Calculated properties

Compound & Case & Theory & Remark & Result \\
\hline
pair of neutral Ar and Pt atoms in vacuum & lowest electronic state found, relative to the separate atoms & scalar-relativistic LDA & not checked against measurements; lacks spin-orbit coupling, which matters here & pair potential V(r) at r = 2.8 Å -0.230 eV \\
pair of neutral V and Ta atoms in vacuum & lowest electronic state found, relative to the separate atoms & scalar-relativistic MP2 & not checked against measurements; lacks spin-orbit coupling, which matters here; far from CCSD(T), as second order isn't enough & pair potential V(r) at r = 1.2 Å 35.31 eV; pair potential V(r) at r = 1.3 Å 16.54 eV; pair potential V(r) at r = 1.4 Å 5.062 eV; pair potential V(r) at r = 1.6 Å -5.665 eV \\
pair of neutral Ba and Ir atoms in vacuum & lowest electronic state found, relative to the separate atoms & scalar-relativistic CCSD(T) & not checked against measurements; less sure, as one determinant describes the pair poorly & pair potential V(r) at r = 0.6 Å 2515.0 eV; pair potential V(r) at r = 0.8 Å 869.2 eV; pair potential V(r) at r = 0.9 Å 539.2 eV \\
pair of neutral C and Tc atoms in vacuum & lowest electronic state found, relative to the separate atoms & scalar-relativistic MP2 & not checked against measurements & pair potential V(r) at r = 0.45 Å 730.1 eV; pair potential V(r) at r = 0.5 Å 540.8 eV; pair potential V(r) at r = 0.6 Å 309.2 eV; pair potential V(r) at r = 0.7 Å 178.0 eV; pair potential V(r) at r = 0.8 Å 100.8 eV; pair potential V(r) at r = 0.9 Å 54.62 eV \\
pair of neutral Ca and Nb atoms in vacuum & lowest electronic state found, relative to the separate atoms & scalar-relativistic r2SCAN & not checked against measurements & pair potential V(r) at r = 0.25 Å 8723.7 eV; pair potential V(r) at r = 0.3 Å 5767.9 eV; pair potential V(r) at r = 0.35 Å 3998.0 eV; pair potential V(r) at r = 0.4 Å 2759.3 eV; pair potential V(r) at r = 0.45 Å 1970.1 eV; pair potential V(r) at r = 0.5 Å 1453.2 eV \\
pair of neutral Cl and Lu atoms in vacuum & lowest electronic state found, relative to the separate atoms & scalar-relativistic r2SCAN & not checked against measurements & pair potential V(r) at r = 0.7 Å 524.6 eV; pair potential V(r) at r = 0.8 Å 323.0 eV; pair potential V(r) at r = 0.9 Å 201.1 eV; pair potential V(r) at r = 1 Å 126.5 eV; pair potential V(r) at r = 1.1 Å 81.70 eV; pair potential V(r) at r = 1.2 Å 53.62 eV \\
an isolated pair of neutral Ne and I atoms & lowest electronic state found, relative to the separate atoms & scalar-relativistic LDA & not checked against measurements & pair potential V(r) at r = 0.2 Å 9493.2 eV; pair potential V(r) at r = 0.25 Å 5845.3 eV; pair potential V(r) at r = 0.3 Å 3872.4 eV; pair potential V(r) at r = 0.35 Å 2701.4 eV; pair potential V(r) at r = 0.4 Å 1927.3 eV; pair potential V(r) at r = 0.45 Å 1391.4 eV \\
pair of neutral C and O atoms in vacuum & lowest electronic state found, relative to the separate atoms & scalar-relativistic MP2 & not checked against measurements & pair potential V(r) at r = 0.25 Å 744.0 eV; pair potential V(r) at r = 0.3 Å 507.4 eV; pair potential V(r) at r = 0.35 Å 366.0 eV; pair potential V(r) at r = 0.4 Å 269.5 eV; pair potential V(r) at r = 0.45 Å 194.2 eV; pair potential V(r) at r = 0.5 Å 136.8 eV \\